First-principles data

| Compound | System | Theory | Remark | Fraction of sites where charge state +2 has the lowest formation energy [%] | Fraction of sites where charge state 0 has the lowest formation energy [%] |
|---|---|---|---|---|---|
| oxygen vacancy in amorphous In–W–O (In:W = 5:1) | n = 23 electron-trap sites, EF = E_CBM | hybrid DFT (HSE06) | a learned potential made the glass; not checked against measurements; single trapped electrons weren't searched, and may be lower in hybrids | 57 | 43 |
| oxygen vacancy in amorphous Ga–Sn–O (Ga:Sn = 1:1) | n = 12 electron-trap sites, EF = E_CBM | HSE06 (relaxed in HSE06) | a learned potential made the glass; not checked against measurements | 58 | 42 |
| oxygen vacancy in amorphous In–Ge–O (In:Ge = 5:1) | n = 23 electron-trap sites, EF = E_CBM | DD-PBE0 | a learned potential made the glass; not checked against measurements | 65 | 35 |
| oxygen vacancy in amorphous In–Mg–Zn–O (In:Mg:Zn = 3:1:2) | n = 11 electron-trap sites, EF = E_CBM | hybrid DFT (HSE06) | a learned potential made the glass; not checked against measurements | 91 | 9 |